First-principles data

Ti2Ag (I4/mmm) was studied in GGA-PBEsol, where its resistivity from phonons at 300 K (in the basal plane) equals 28.46 μΩ cm, its resistivity from phonons at 300 K (along c) equals 18.84 μΩ cm, its electron-phonon coupling constant λ equals 0.338 and its electrons' mean free path at 300 K equals 6.536 nm. AlAsIn2P2 (I-4m2) was studied in GFN1-xTB (tight binding), where its bulk modulus equals 66 GPa. OsSb2 (Pnnm) was studied in GLLB-SC, where its hole mass (harmonic mean over directions) equals 0.378 m_e. NiCu2Al (F-43m) was studied in GGA-PBEsol, where its formation energy equals -0.28 eV/atom.